[mBJ] La2ScFeO6 (R-3), 5 GPa: magnetization M = 0.10 Bohr magnetons per atom
[GFN1-xTB (tight binding)] ZrSi3C4 (P3m1) (remark: doubtful): effective mass of electrons = 2.29 m_0